{"compound": "MoO2Br2(ads) → MoOBr2(ads) + O(ads) on Mo(321) at an O precoverage of 10.8 nm⁻²", "system": "slab cell with a surface area of 1.11 nm²", "method": "harmonic transition-state theory on r²SCAN+rVV10//rev-vdW-DF2", "remark": "the same calculation in rev-vdW-DF2 missed its lab check on clean surfaces' barriers; the barrier may be too high, as the path starts above the reactants' lowest state; the saddle has no imaginary mode on a rigid slab; the surface itself rearranges; the layer rearranges into a higher form than its reference, and a lower one may exist; may be too fast, as any rise to the separated fragments isn't counted", "log₁₀ of the reaction probability per gas-surface collision at 300 °C, without blocking by the layer": 0.0}
{"compound": "the reaction chd* → cyclo[CH2CHCHCHCHCH]* + H* on Ru(0001) precovered with 1.9 (Cp) per nm²", "system": "1.59 nm² cell, chd: 1,3-cyclohexadiene", "method": "harmonic transition-state theory on optB88-vdW//rev-vdW-DF2", "remark": "the same calculation in rev-vdW-DF2 missed its lab check on clean surfaces' barriers; any barrier to entering the layer is left out; may be too fast, as any rise to the separated fragments isn't counted", "log₁₀ of the reaction probability per gas-surface collision at 300 °C, without blocking by the layer": 0.0}
{"compound": "reaction Ir(cod)(Cp)* → Ir(cyclo[CCH2CH2CHCHCH2CH2CH])(Cp)* + H* on Ir(211) precovered with 7.7 CO per nm²", "system": "1.82 nm² cell, cod: 1,5-cyclooctadiene", "method": "harmonic transition-state theory on rev-vdW-DF2", "remark": "this method missed its lab check on clean surfaces' barriers; any barrier to entering the layer is left out; may be too fast, as any rise to the separated fragments isn't counted", "log₁₀ of the reaction probability per gas-surface collision at 300 °C, without blocking by the layer": 0.0}